First-principles data

## H-covered 4H-SiC(000-1), reaction SiHCl(g) + H* → SiH2Cl* (insertion in a surface bond) at a surface C atom, 0.98 nm² cell
r2SCAN+rVV10 results
remark: not checked against measurements
barrier height referenced to the adsorbed state: 0.89 eV
saddle-point energy relative to the separated reactants: 0.48 eV
reverse barrier height Eb,rev: 3.14 eV
overall energy barrier (largest rise from any state to a later one): 0.89 eV

## amorphous TiO₂ surface bearing 4.1 OH groups per nm², reaction C5H7O2* + H* → Hacac at a full inhibitor layer of acetylacetone (enol) (bound by Hacac + OH* → C5H7O2* + H2O; 2.0 per nm²), 1.46 nm² cell
ωB97M-V//r2SCAN+rVV10 results
remark: r2SCAN+rVV10 missed its lab check on layers' densities and losses; a higher saddle may lie on the way; one patch of a glass that a learned potential made
ΔE‡: 0.49 eV

## otherwise adsorbate-free GaN(10-10) surface, reaction CH3* + H* → CH4(g) (recombinative desorption) at two top atoms that surface each other across a trough (Ga-CH3 and N-H), 1.32 nm² cell
r2SCAN+rVV10 results
remark: this method missed its lab check on barriers
E_act: 1.51 eV
reverse activation energy from the adsorbed products: 0.67 eV

## otherwise H-terminated Si(110), reaction B(CH3)3(g) → B(CH3)2* + CH3* (dissociative adsorption) at two bonded surface atoms (bare Si and bare Si), 1.25 nm² cell
r2SCAN+rVV10 results
remark: this method missed its lab check on barriers
barrier height referenced to the adsorbed state: 0.22 eV
saddle-point energy relative to the separated reactants: -0.11 eV
reverse barrier height Eb,rev: 1.86 eV
overall energy barrier (largest rise from any state to a later one): 0.22 eV

## otherwise H-passivated Si(001)-2×1 surface, reaction SiH2Cl2(g) → SiH2Cl* + Cl* (dissociative adsorption) at the two atoms of one dimer (bare Ge and bare Ge), 2.36 nm² cell
HSE06-D3(BJ)//r2SCAN+rVV10 results
remark: r2SCAN+rVV10 missed its lab check on barriers
barrier height referenced to the adsorbed state: 0.30 eV
saddle-point energy relative to the separated reactants: -0.23 eV
reverse barrier height Eb,rev: 1.64 eV
overall energy barrier (largest rise from any state to a later one): 0.30 eV

## β-Si₃N₄(0001) surface with 6.0 NH₂ and 6.0 NH groups per nm², etch step (*N)2(*NH)Si(NH2) + HF(g) → (*N)(*NH)SiF(NH2) + *NH (HF breaking the Si-N back bond (to *N), with a neighbouring group of the surface as the proton's relay), 1.50 nm² cell
ωB97M-V//r2SCAN+rVV10 results
remark: r2SCAN+rVV10 missed its lab check on barriers
E(TS) − E(adsorbed state): 1.97 eV
transition-state energy vs. reactants at infinite separation: 1.35 eV

## clean Ge(001)-2×1, reaction Ga (adatom) + Ge (top layer) → Ga (top layer) + Ge (adatom) (an adatom's exchange into the top layer), 2.56 nm² cell
rev-vdW-DF2//r2SCAN+rVV10 results
remark: not checked against measurements
E_act: 0.70 eV
reverse barrier height Eb,rev: 0.33 eV

## hydrogen-terminated AlN(0001) surface, reaction GaCl3(g) + H* → GaCl2* + HCl(g) (exchange with a surface group; the molecule's Cl atom bonds to the surface group's H atom, and the rest of the molecule stays on the surface) at a surface Al atom, H on three top atoms in four, 1.00 nm² cell
HSE06-D3(BJ)//r2SCAN+rVV10 results
remark: not checked against measurements
barrier height referenced to the adsorbed state: 1.61 eV
saddle-point energy relative to the separated reactants: -0.72 eV